Simulation summary

| compound | system | functional | remark | CBM depth below vacuum [eV] |
|---|---|---|---|---|
| HfS2 | sheet | r²SCAN | - | 5.04 |
| Bi2SSeTe | sheet | HSE06@PBE | doubtful | 4.89 |
| WSeTe | 2D sheet | DFT-LDA | doubtful | 3.21 |
| MoWSe4 | sheet | optB86b-vdW | - | 3.87 |